Computed values

GaN (gallium(III) nitride), In<sub>Ga</sub>–Cd<sub>Ga</sub> center, charge 0, spin 1/2, about Cs symmetry, nucleus: Ga with 4 N at 1.94 to 1.95 Å, 4.36 Å from the atom with the most spin, mean of 2 alike
functional: PBEsol on HSE06 geometries
quadrupole coupling eQVzz/h of ⁶⁹Ga: 2.33 MHz
net spin on the atom (in its Voronoi cell): 0.001 electrons

monoclinic gallia, S<sub>O</sub>–Li<sub>Ga</sub> center, charge -1, spin 1/2, on the Ga site with 4 O at a mean 1.84 Å and the O site with 3 Ga at a mean 1.91 Å, about Cs symmetry, nucleus: Ga with 5 O at 1.94 to 2.13 Å and 1 S at 2.30 Å, 2.3 Å from the atom with the most spin, mean of 2 alike
functional: DD-PBE0 on HSE06 geometries
remark: this charge is never the stable one
quadrupole coupling eQVzz/h of ⁶⁹Ga: -11.6 MHz
net spin on the atom (in its Voronoi cell): -0.003 electrons